| compound | symmetry | case | method | remark | result |
|---|---|---|---|---|---|
| ruthenium | P63/mmc, hexagonal | Sn substituting for Ru at the basal ⟨a⟩ edge dislocation, 1/3⟨11-20⟩(0001) slip system, line direction ξ = ⟨1-100⟩, 1 defect per 9.3 Å of line length | PBEsol | - | distance between Sn and its closest neighboring atom in the bulk 2.71 Å; Lowdin charge of Sn, bulk -0.24 e |
| silicon | Fd-3m, cubic | substitutional Sn on the Si site at the 90° Shockley partial dislocation, Burgers vector 1/6⟨112⟩, line along ⟨110⟩, glide plane (111), core structure: glide set, with the double-period reconstruction, one defect per 15.4 Å of line | r2SCAN | - | nearest-neighbor distance of Sn in bulk, q = 0 2.53 Å; Löwdin partial charge of Sn in the bulk for the 0 charge state 0.17 e; V_rel in bulk (charge state 0) 11.8 Å³ |
| Ge | Fd-3m | Sn on Ge's site at the 90° Shockley partial, Burgers vector 1/6⟨112⟩, line along ⟨110⟩, glide plane (111), core structure: glide set, with the single-period reconstruction, one defect per 16.1 Å of line | r2SCAN | - | nearest-neighbor distance of Sn at the dislocation core, charge state 0 2.61 Å; Löwdin atomic charge of Sn at the dislocation core (defect charge state 0) 0.25 e; core-centre distance of the minimum-energy site, charge 0 3.5 Å; excess Voronoi volume of its most stable site in the clean dislocation core, for charge state 0 7.0 % |
| additional tin atom in the amorphous AlN matrix | - | charge state +2, ground-state site in each structural model, averaged over models | r2SCAN | this method missed its lab check; a learned potential made the glass | distance between Sn and the closest atom 2.08 Å |
| tungsten | Im-3m, cubic | W-site Sn impurity at the screw dislocation (b = 1/2⟨111⟩), 1/2⟨111⟩ dislocation, line along ⟨111⟩, one defect every 8.2 Å along the dislocation | PBEsol | - | shortest bond length of Sn at the dislocation core 2.72 Å; q_Löwdin(Sn) at the dislocation core -0.31 e; distance of the lowest-energy site from the dislocation core centre 1.5 Å; excess Voronoi volume of its most stable site in the clean dislocation core 3.4 % |
| one excess Sn atom in hydrogenated a-SiCN at 39 at.% H | - | charge state 0, ground-state site in each structural model, averaged over models | r2SCAN | this method missed its lab check; the glass is a bond-switching model | distance between Sn and the closest atom 2.09 Å |
| iridium | Fm-3m, cubic | Sn_Ir at the 60° 1/2⟨110⟩ dislocation, Burgers vector b = 1/2⟨110⟩, ξ = ⟨110⟩, glide on (111), linear defect density of 1 per 8.1 Å | PBEsol | - | shortest bond length of Sn at the dislocation core 2.66 Å; q_Löwdin(Sn) at the dislocation core -0.26 e; distance of the lowest-energy site from the dislocation core centre 4.2 Å; excess Voronoi volume of its most stable site in the clean dislocation core 8.2 % |
| extra Sn atom in FSG dielectric (SiOF) (7% F) | - | charge state +1, ground-state site in each structural model, averaged over models | r2SCAN | this method missed its lab check; the glass is a bond-switching model | distance between Sn and the closest atom 2.48 Å |